Formula; System; Theory; Remark; Result
amorphous indium gallium zinc oxide with an atomic ratio of In:Ga:Zn = 1:4:1; "O atom (bonded to 1 In, 2 Ga and 1 Zn; 3.05 Å from the defect) at interstitial H (charge -1; as H on metal; nearest metals In at 1.9 Å, In at 2.0 Å, Zn at 2.8 Å, In at 2.9 Å and Ga at 3.2 Å)"; r2SCAN; "not checked against measurements; a learned potential made the glass; usually not the lowest form at this charge; without the cell's charged background, about 0.2 eV higher per unit of positive charge; with the core hole its sign may differ"; "ΔEB(O 1s, initial state) with respect to the pristine-film O average -0.20 eV; initial-state O 1s core-level shift (CLS) from the same atom's binding energy in the pristine structure 0.06 eV"
gas-phase dissociation GeMe2F⁻ → GeMeF + CH3⁻; -; ωB97M-V//ωB97X-D3(BJ); not checked against measurements; fragmentation energy at 0 K 3.30 eV
dissociation of adsorbed Mo(CH3C(CH2)(CH3)N)((CH3)3CN) into Mo((CH3)3CN)* and CH3C(CH2)(CH3)N* on Mo(111); -; RPBE//rev-vdW-DF2; this method puts whole depositions too far uphill; energy change of the surface reaction, each species adsorbed on its own 0.78 eV
gas-phase dissociative ionization e⁻ + SeH(OtBu) → SeH + OtBu⁺ (rearranged) + 2 e⁻; -; ωB97M-V//ωB97X-D3(BJ); not checked against measurements; 0 K thermochemical threshold energy 7.98 eV